Calculations on oxygen on Pt(111) at +2% strain, after 1000 L of O2 at 250 K with kinetic Monte Carlo on PET-MAD (a learned potential) yield an oxygen coverage of 0.79 ML.